PBEsol gives Mn3Ir4 (I4/mmm) (remark: doubtful) a formation energy of -0.1 eV/atom.